Computed values

Within transition-state theory on r2SCAN+rVV10, the reaction [C2H3O2]* + HfI4 → I* + [C2H3O2]HfI3 at a full inhibitor layer of acetic acid (bound by AcOH + OH* → C2H3O2* + H2O; 3.4 per nm²), less one molecule per cell, on amorphous SiO2 with 4.1×10¹⁴ OH/cm² (A = 1.45 nm², P = 10 Pa) (remark: not checked against measurements; one patch of a glass that a learned potential made; the slab has a lower form; with estimated vibrations) is found to have a log10 of the attempt frequency for reaction from the adsorbed state in s⁻¹ at 250 °C of 13.1 and a log k (base 10, k in s⁻¹) for the surface reaction from the adsorbed state at 250 °C of -4.0.
The SSSF (4,2) on (0001) in CSi [P63mc, hexagonal] (polytype 6H (Ramsdell), Zhdanov stacking sequence running towards the Si face) was studied in HSE06 on r2SCAN geometries, where its fault-induced potential step ΔV (electron potential energy), crossing towards the cation face equals 0.000 eV.
the second transition state in the aqueous cleavage of the Si-N bond of Si(NHSiH3)3-NH2 (a cluster model of silicon nitride) by HF with H3PO4 (3 further explicit waters, etchant at 1 mol/L, its parts already together, associative path; at this point: H transfer) was studied in ωB97M-V/SMD//B3LYP-D4, where its Wiberg bond order (WBO) of the silicon–nitrogen bond to the leaving group equals 0.43, its IAO atomic charge at the Si centre equals 1.70 e and its IAO charge q(N) of the leaving atom equals -0.77 e.
the gas-phase dissociation TiCl(OMe)⁺ → Ti(OMe) + Cl⁺ was studied in ωB97M-V//ωB97X-D3(BJ) (remark: not checked against measurements; a ground state's spin is unsure), where its reaction energy for dissociation at 0 K equals 11.11 eV.
The initial uptake of pentakis(dimethylamido)tantalum after the inhibitor acetylacetone (enol) (100 Pa; a layer with a one-molecule gap in each cell wherever it stays) on bare W(110) versus methylated amorphous SiO2 (a model of SiOCH), with 2.8 Si-CH3 and 1.4 OH per nm² (gas-phase precursor at a pressure of 10 Pa) was studied in transition-state theory on r2SCAN+rVV10 (no better than guessing on published processes) (remark: this method missed its lab check on sticking probabilities; first steps on ideal surfaces, not a film's selectivity; one patch of a glass that a learned potential made; the slab may have a lower form; this approach missed its lab check on selectivity; uptake on W(110) is rough), where its base-10 logarithm of the uptake rate on W(110) relative to SiOCH at 150 °C equals -13.5 and its base-10 logarithm of the uptake rate on W(110) relative to SiOCH at 250 °C equals -13.2.
Within r2SCAN+rVV10, bis(cyclopentadienyl)ruthenium adsorbed on a full inhibitor layer of butanethiol (bound by BuSH → C4H9S* + ½ H2; 6.1 per nm²), less one molecule per cell, on clean Cu(111) (A = 1.48 nm² per cell) is found to have a minimum H(molecule)–S(inhibitor) distance of 2.55 Å, a height of the precursor Ru atom above the topmost heavy atom of the undisturbed layer of -2.2 Å and a Bader charge of the adsorbate of -0.04 e.
Within r²SCAN, interstitial O in amorphous In-Ga-Zn-O with an In:Ga:Zn atomic ratio of 1:1:2 (charge 0, as a peroxide ion, with O bonded to Ga at 2.14 Å, Zn at 2.16 Å, In at 2.22 Å, and O bonded to Ga at 1.91 Å, Zn at 2.10 Å, Zn at 2.11 Å) (remark: a learned potential made the glass) is found to have a d_O–O of 1.518 Å, a harmonic frequency of the defect's highest localized mode with the host clamped of 816 cm-1 and an average Bader effective charge of the O in question of -0.72 e.
Within r2SCAN ΔSCF on r2SCAN+rVV10 geometries, a C atom (bonded to 3 H and O; one of 4 alike) of intact adsorbed Sn(OMe)4 on surface-hydroxylated (0001) α-Al2O3 (areal density of bridging OH = 15.3 nm⁻²) (surface coverage 0.73 nm⁻²) (remark: its lab check passed, but had no case like this) is found to have a C 1s core-level binding energy (CLBE, from the surface's pre-adsorption vacuum level, aligned to one measured peak) of 290.56 eV.